Computed values

We ran DFT-r2SCAN on an O atom (bonded to 2 In and 1 Ga; 2.94 Å from the defect) at interstitial H (charge -1; as H on metal; nearest metals Ga at 1.7 Å, In at 2.1 Å, Ga at 2.5 Å, Ga at 3.1 Å and Ga at 3.4 Å) in amorphous In-Ga-O with In:Ga = 1:2 (remark: such values missed their lab check; a learned potential made the glass; usually not the lowest form at this charge) and found that its nuclear quadrupole coupling constant C_Q of ¹⁷O is 3.99 MHz and its η (EFG) is 0.29. When the band of the O-H stretch of weakly hydrogen-bonded OH bonded to Si (the higher in wavenumber of 2 such; 2 modes per cell) at the reacting site after the step Sn-O-H* + HfCl4 → Sn-O-HfCl3* + HCl (earlier: SnCl4 binds at O-H and loses Cl as HCl, then H2O replaces the grafted group's Cl with OH, releasing HCl (three times)) on hydroxylated α-cristobalite SiO2(101) (single silanols, 4.9 OH/nm²) (computational cell 1.6 nm² in area) is calculated with DFT-PBEsol (remark: the product may have lower forms), the mean length of the bonds involved in the stretch is 0.979 Å. When Co(CH2CHCH2)(CO)3* → Co(CO)3* + CH2CHCH2* on Si-terminated CoSi2(111) with 16.1 preadsorbed Si atoms/nm² (slab area 1.49 × 10⁻¹⁴ cm² per cell) is calculated with r2SCAN+rVV10//rev-vdW-DF2 (remark: the same calculation in rev-vdW-DF2 missed its lab check on clean surfaces' barriers; it binds differently on the clean surface; the clean surface's value is doubtful), the coverage-induced shift of the transition-state energy from its clean-surface value, both relative to the gas phase is -0.13 eV. We ran DFT-r2SCAN on a Si monovacancy neighboring the H interstitial in 4H-SiC (P63mc) (Si_k site, net magnetic moment 1 μB when the charge is -2 and 0 μB when it is -3) (remark: such values missed their lab check) and found that its Franck–Condon energy E_FC in final charge state -2, from the ground-state geometry of initial charge state -3 is 0.30 eV, its Huang–Rhys factor for lattice relaxation after the charge-state change -3 → -2, evaluated in charge state -2 is 4.1, its effective vibrational quantum ħΩ at charge -2 along the generalized coordinate Q between charge states -2 and -3 is 63 meV, its Franck–Condon energy E_FC in final charge state -3, from the ground-state geometry of initial charge state -2 is 0.36 eV, its Huang–Rhys factor for lattice relaxation after the charge-state change -2 → -3, evaluated in charge state -3 is 4.6 and its effective vibrational quantum ħΩ at charge -3 along the generalized coordinate Q between charge states -2 and -3 is 69 meV. When MoCl5 adsorbed on Ge(100)-(2×1), with one Cl on each dimer atom (coverage 0.78 per nm², intact) is calculated with r2SCAN+rVV10, the closest nonbonded contact between adsorbate Mo and surface Cl is 4.03 Å and the maximum change in Mo–Cl bond length upon adsorption is 0.090 Å. When the surface reaction CH3OH_ads → CH3O_ads + H_ads on Ru(0001) with 5.9 × 10¹⁴ cm⁻² of preadsorbed O (slab area 1.02 × 10⁻¹⁴ cm² per cell) is calculated with rev-vdW-DF2 (remark: this method missed its lab check on clean surfaces' barriers; any barrier to entering the layer is left out), the E_TS − E(gas-phase reactant) is -0.01 eV. We ran DFT-r2SCAN on the He interstitial in Ni2Si (Pnma) (lowest-energy site, He coordinated by 2 Ni, host Ni pushed off lattice sites) and found that its shortest helium-nickel distance is 1.59 Å and its He offset from the closest perfect-lattice Ni position (a vacancy) is 0.73 Å. When a C atom (bonded to 3 H, and to Hf of the surface) of intact adsorbed AlMe3 on surface-fluorinated (-111)-oriented monoclinic HfO2 (fluorine areal density 18.3 nm⁻²) (coverage 0.76 × 10¹⁴ cm⁻²) is calculated with HSE06 ΔSCF on r2SCAN+rVV10 geometries (remark: its lab check passed, but had no case like this; the surface is metastable, as it has a lower form; partly dissociated, with a bond stretched by over 18%; at best metastable, as a reacted form is lower; a bond of the surface opens), the C 1s core-level binding energy (CLBE, from the surface's pre-adsorption vacuum level, aligned to one measured peak) is 290.25 eV. When an isolated Zn adatom at the A-type step (square microfacet) of Pd(111) is calculated with transition-state theory on r2SCAN+rVV10 with PBEsol's prefactor (remark: this method missed its lab check on barriers; the slab's magnetism may be an artefact), the hopping rate per path for step descent at 25 °C is 220000 s⁻¹, the hopping rate per path for step descent at 100 °C is 5.8e+06 s⁻¹, the hopping rate per path for step descent at 250 °C is 2.3e+08 s⁻¹ and the hopping rate per path for step descent at 400 °C is 1.8e+09 s⁻¹. When SiMe3(NHSiMe3) adsorbed on bare GaN(10-10) (coverage 0.55 per nm², reacted: split into Si2C5H16N (on Ga and N) and CH3 (on Ga), 1 Si-C bond opened) is calculated with ωB97M-V//r2SCAN+rVV10 (remark: not checked against measurements; other products may be lower), the energy of reactive adsorption from the gas phase, negative for exothermic adsorption is -3.77 eV. We ran RPBE//rev-vdW-DF2 on SiH4 on Ni/Si-terminated NiSi(111) in the presence of preadsorbed PF3 (2.6 × 10¹⁴ cm⁻²) (slab area 1.16 × 10⁻¹⁴ cm² per cell) (remark: the same calculation in rev-vdW-DF2 missed its lab check on clean surfaces) and found that its binding energy to the surface (negative if bound) is 0.31 eV and its ΔE_ads relative to the clean surface (positive = weaker adsorption) is 0.18 eV. We ran PBEsol on rescaled r2SCAN geometries on an unsupported 0.79-nm-thick nanosheet with (10-10) faces, made of NbSi2 (P6222) (11-layer slab, Si-terminated on both sides, outermost Si–Si interlayer spacing 0.66 Å before relaxation) (remark: not checked against measurements) and found that its formation energy per atom relative to the bulk compound at 0 K (chemical potential of excess atoms taken from silicon in the diamond structure) is 0.469 eV atom⁻¹ and its excess energy per unit nominal surface area at 0 K with diamond-structure silicon as the reference for surplus atoms is 2.03 J/m^2. We ran r2SCAN with half a core hole on an O atom (neighbours Zn at 1.94 Å (which has 3 O), Zn at 2.00 Å (4 O), Zn at 2.00 Å (4 O), Zn at 2.09 Å (4 O); 2.35 Å from the defect) at an O vacancy (charge +2; the missing O was bonded to 4 Zn; nearest metals Zn at 2.0 Å, Zn at 2.4 Å, Zn at 2.4 Å, Zn at 2.5 Å and Zn at 3.2 Å) in amorphous In-Zn-O with In:Zn = 1:5 (broadening of 1 eV, energy axis shifted so the ZnO peak matches experiment) (remark: not checked against measurements; a learned potential made the glass; includes a lasting rearrangement of the glass) and found that its σ_peak (O K-edge absorption, 1st of 3 peaks) is 1.07 Mb, its O K-edge XANES peak height (absolute cross section, 2nd of 3 peaks) is 0.99 Mb and its O K-edge XAS peak height (absolute cross section, 3rd of 3 peaks) is 0.52 Mb. We ran B2GP-PLYP-D3(BJ)//ωB97X-D3(BJ) on the gas-phase dissociative electron attachment e⁻ + TeMe(NHtBu) → Te(NHtBu)⁻ + CH3 (remark: not checked against measurements) and found that its 0 K thermochemical threshold energy is 0.55 eV. We ran r2SCAN+rVV10 on hydroxylated wurtzite ZnO(0001) (5.6 bridging OH per nm²) with adsorbed C2H4 (non-dissociative adsorption, θ = 0.92 nm⁻²) (remark: the slab has an unscreened polarization field; a bond of the surface opens) and found that its surface deformation energy is 1.87 eV, its adsorbate deformation energy is 3.34 eV, its interaction energy of the deformed adsorbate and surface is -5.87 eV, its E_ads,nl (nonlocal dispersion part of the adsorption energy) is -0.19 eV, its zero-point energy change upon adsorption (ΔZPE) is 0.11 eV and its top harmonic vibrational wavenumber of the adsorbate is 3029 1/cm. We ran binary-encounter-Bethe (BEB) theory on G0W0 levels//ωB97X-D3(BJ) on gaseous BH2(CF3) (name: (trifluoromethyl)borane) (remark: not checked against measurements) and found that its electron-impact ionisation rate coefficient for Maxwellian electrons at kT = 2 eV is 2.5e-17 m³/s, its electron-impact ionisation rate coefficient for Maxwellian electrons at kT = 3 eV is 3.9e-16 m³/s, its electron-impact ionisation rate coefficient for Maxwellian electrons at kT = 5 eV is 4.3e-15 m³/s and its electron-impact ionisation rate coefficient for Maxwellian electrons at kT = 10 eV is 3.3e-14 m³/s.